| crystal | symmetry | case | method | remark | formation energy [eV/atom] |
|---|---|---|---|---|---|
| Al1 O4 W1 | P2_1/c | - | LDA | doubtful: it includes the strain energy of another functional's geometry | -2.82 |
| CaZn2GaSi | I-4m2 | - | r2SCAN | - | -0.30 |
| C1 N2 V1 W2 | P-6m2 | - | HSE06 | doubtful: it includes the strain energy of another functional's geometry | -0.60 |
| Hf8TeSeS2 | Imm2 | - | r2SCAN | - | -0.92 |
| Se3 Te1 W2 | P2/m | 2D form, 1L nanosheet | LDA | doubtful: it includes the strain energy of another functional's geometry | -0.42 |
| Bi4 Hf5 | I4/m | - | BEEF-vdW | doubtful: it includes the strain energy of another functional's geometry | -0.09 |
| HfMo3S4Te2Se2 | Cm | - | r2SCAN | - | -0.84 |
| H6 Mn1 Na1 Rb2 | P-3m1 | - | rev-vdW-DF2 | doubtful: it includes the strain energy of another functional's geometry | -0.14 |
| Au1 In8 | I4/mmm | - | BEEF-vdW | doubtful: it includes the strain energy of another functional's geometry | 0.01 |
| Co16 Fe3 Ru1 Zr4 | P-43m | - | MACE-MPA-0 (machine-learned potential) | - | -0.15 |
| Au7Cu2 | P-62m | - | BEEF-vdW | doubtful: it includes the strain energy of another functional's geometry | 0.04 |
| Fe1 Pb1 Rh4 Sn1 Zn1 | I-4m2 | - | r2SCAN | - | -0.27 |
| Nb2 O8 Sc1 Y1 | P2 | - | MACE-MPA-0 (machine-learned potential) | - | -3.21 |
| Cr1 Hf1 S2 Te2 | P2/m | 2D form, 1L nanosheet | rev-vdW-DF2 | - | -0.69 |
| Al6 Mo2 Sc1 Ti7 | C2 | - | HSE06 | - | -0.40 |
| CuBiSF2 | Cmcm | - | HSE06 | - | -1.42 |
| Al2 Ni4 Sc1 Zr1 | P-6m2 | - | LDA | doubtful: it includes the strain energy of another functional's geometry | -0.64 |
| Ag1 Al2 Au3 Hg2 Sc8 | Cm | - | r2SCAN | - | -0.61 |
| Au1 P1 Sr1 | P2_13 | - | r2SCAN | - | -0.95 |
| Ca2 Ga2 O5 | Ima2 | - | MACE-MPA-0+D3(BJ) (machine-learned potential) | - | -2.64 |
| Cu1 Ni1 O2 | I4_122 | - | r2SCAN+rVV10 | - | -0.92 |
| Se3 Ta1 Te1 | Ama2 | - | r2SCAN | - | -0.49 |
| Ga1 In1 Se2 Te2 | P1 | - | HSE06 | - | -0.35 |
| Ca2 N2 P2 Sn1 Zr1 | P2/m | - | HSE06 | doubtful: it includes the strain energy of another functional's geometry | -0.62 |